Computed values

Crystal; Symmetry; System; Functional; Remark; Result
α-PbO2-type TiO2 with 2 N for O and 1 O vacancy in 8 formula units; -; minimum-energy configuration among those examined, symmetry P1, at zero applied stress; r²SCAN+rVV10; "not checked against measurements; the α-PbO2-type cell is partly reconstructed; the α-PbO2-type cell's phonons weren't tested"; "avg. bond distance for Ti 1.966 Å; CN_eff(Ti) 5.7"
vacuum-separated ZrO2 (001) slab containing 6 cation planes and constructed from the non-centrosymmetric orthorhombic structure (space group Pca2_1); -; polar axis [001], 3 H2O added to each side of the 27 Å² surface cell, positive and negative refer to the as-cut polarization; r²SCAN+rVV10; "not checked against measurements; the film left that phase as it relaxed, and what it became depends on the search"; "excess stress per surface in the direction of the 5.06 Å cell edge (positive values tensile) -5.73 N/m; excess in-plane normal force per unit width per face perpendicular to the 5.06 Å cell edge (positive in tension) -6.71 N/m; excess shear stress abs(σ12) per slab surface (axis 1 along the 5.06 Å lattice vector) 0.07 N/m"
an O vacancy near the interface of amorphous HfO2 on amorphous InGa3Zn2O8; -; 4.1 Å into the amorphous InGa3Zn2O8 from interface 1, at a site bonded to 1 Ga + 2 In, Fermi level at the VBM of amorphous InGa3Zn2O8, against O2 molecules; HISS; "one site in one model; a nearby site is lower; a lower structure may be missing; not checked against measurements"; ΔEf, charge state +2 -3.51 eV
wurtzite AlN with Ca on 25% of the cation sites and Si on 25% of the cation sites; -; stress-free, one quasi-random Al24Ca12Si12N48 cell; r²SCAN+rVV10; -; "static dielectric tensor component ε11 = ε22 at constant strain (3 ∥ c) 10.49; static dielectric constant along c at fixed strain 12.37"
wurtzite BeO; -; P_O defect; DFT-r2SCAN; -; "Bader charge on P for defect charge state q = +5 2.31 e; Bader charge on P for defect charge state q = +2 -0.18 e; Bader charge on P for defect charge state q = +1 -0.95 e; Bader charge on P for defect charge state q = 0 -1.64 e; Bader charge on P for defect charge state q = -1 -2.32 e"
adsorbate-free Rh (111) facet; -; "surface Rh atom (bonded to 9 Rh, and to In of the adsorbate; level with the adsorbate-free surface's top heavy atom; one of 3 alike) beside reacted InCl3 (split into ClIn (on Rh) and 2 × Cl (on Rh)), surface coverage 1.01 nm⁻²"; r²SCAN on r²SCAN+rVV10 geometries; other products may be lower; "ground-state Bader charge of Rh -0.17 e; q_Bader(Rh) with the core hole (hole charge included) -0.26 e; initial-state ΔBE(Rh 3d5/2) range across like atoms (max − min) 0.10 eV"
MgO; Fm-3m; Al_Mg defect; r²SCAN with HSE06 band edges; this method missed its lab check; "maximum stable charge state 1 e; lowest stable charge state 0.00 e"
amorphous InGaZnO4 (cooled at 3 K/ps); -; "In atom (neighbours O at 2.10, 2.17, 2.20, 2.20 and 2.48 Å; nearest metal Ga at 2.93 Å; 1.89 Å from the defect) at an O vacancy (charge +1; the missing O was bonded to 2 In and 1 Ga; nearest metals Ga at 1.7 Å, In at 1.9 Å, In at 2.4 Å, Zn at 3.2 Å and Zn at 3.3 Å)"; LAK on r²SCAN geometries; "a learned potential made the glass; this form is never the stable one in HSE06"; "s-orbital spin population in the atom's PAW sphere 0.034 electrons; α minus β p-electron population in the atom's PAW sphere 0.049 electrons; spin-up minus spin-down d occupation in the atom's PAW sphere 0.015 electrons"
gas-phase dissociative electron attachment e⁻ + AcOtBu → OtBu + CH3CO⁻; -; parent molecule: tert-butyl acetate; r²SCAN-D4//ωB97X-D3(BJ); not checked against measurements; thermodynamic threshold energy at 0 K 3.72 eV
I_P in free-standing monolayer phosphorene; -; -; r²SCAN+rVV10 + spin-orbit coupling; such values missed their lab check; "(-/0) thermodynamic transition level above the valence band edge 1.19 eV; (-/0) thermodynamic transition level below the conduction band edge -0.16 eV; (0/-1) charge transition level relative to the vacuum level -4.00 eV"
Ga-substituted wurtzite Al0.67Sc0.33N (16.7% cation-site substitution); -; (0001) film, +1% epitaxial strain, one Al24Sc16Ga8N48 SQS supercell, single-domain state; DFT (LDA); not checked against measurements; "second-order elastic constant C11 298 GPa; second-order elastic constant C12 152 GPa; second-order elastic constant C13 135 GPa; second-order elastic constant C33 176 GPa; second-order elastic constant C44 102 GPa"
the gas-phase dissociative electron attachment e⁻ + RhH2Cl → RhH2 + Cl⁻; -; -; B2GP-PLYP-D3(BJ)//ωB97X-D3(BJ); "not checked against measurements; a species has a lower, rearranged form"; thermodynamic threshold energy at 0 K -0.36 eV
SiO2 glass; -; one CO2 molecule, lowest-energy interstitial site of one cell, centre 3.09 Å from the nearest pristine host atom, shortest contact with the host C···O 3.06 Å; PBE0-D3(BJ) on r²SCAN+rVV10 geometries; "not checked against measurements; a learned potential made the glass"; solution energy E_sol (gas-phase reference, negative = bound) -0.42 eV
atomic tantalum adsorbed as a layer on Al-terminated Al3Ta(110); -; slab cell with a surface area of 1.4 nm²; r²SCAN+rVV10//rev-vdW-DF2; "not checked against measurements; the surface itself rearranges"; E_f per adsorbate at 17.9 nm⁻² (average, referenced to bulk Ta) 0.70 eV
magnesium-doped tetragonal HfO2 (space group P42/nmc) with Mg on 6.25% of its cation sites and compensating vacancies on 3.12% of its O sites; -; in-plane lattice fixed to the polar phase's (111) plane at 0% biaxial strain, most stable orientation of this phase, one Hf30Mg2O62 special quasirandom structure; r²SCAN+rVV10; the tetragonal cell is distorted, and is tetragonal only on average; "average Bader charge of Mg 1.77 e; average Bader charge of Hf 2.73 e; average Bader charge of O -1.38 e"
Mg3Ru2; P4132; after r2SCAN structural relaxation; HSE06 + Boltzmann transport with a constant mean free path; "the same calculation in r2SCAN missed its lab check; the mean Hall coefficient's sign depends on the scattering that is assumed"; low-field Hall coefficient R0 at T = 295 K 4.26 ×10⁻¹⁰ m³/C